{"formula": "YScO₃", "sg": "P2/m, no. 10", "case": "+1% (001) biaxial strain", "xc": "DFT-LDA", "electron effective mass [m_0]": 1.86}
{"formula": "AgHgAsTe₃", "sg": "Cc, no. 9", "xc": "DFT (r2SCAN)", "electron effective mass [m_0]": 0.35}
{"formula": "Mg₂Zn₄Se₃Te₃", "sg": "P3m1, no. 156", "xc": "DFT (PBE)", "electron effective mass [m_0]": 0.12}
{"formula": "chalcopyrite MgSiP2", "sg": "I-42d", "case": "+0.8% uniaxial strain along [001]", "xc": "DFT (PBE)", "electron effective mass [m_0]": 0.36}
{"formula": "RuO₄", "sg": "C2/c, no. 15", "case": "at a pressure of 2 GPa", "xc": "r2SCAN+D3(BJ)", "electron effective mass [m_0]": 2.51}
{"formula": "TaNbO₅", "sg": "Pm, no. 6", "xc": "DFT (PBE)", "remark": "doubtful", "electron effective mass [m_0]": 0.57}
{"formula": "LaYSc₂O₆", "sg": "R32, no. 155", "case": "at a pressure of 8 GPa", "xc": "DFT (r2SCAN)", "electron effective mass [m_0]": 0.91}
{"formula": "HfSi5N8", "sg": "Pm", "case": "+3.6% biaxial strain in the (001) plane", "xc": "DFT (PBEsol)", "remark": "doubtful", "electron effective mass [m_0]": 0.60}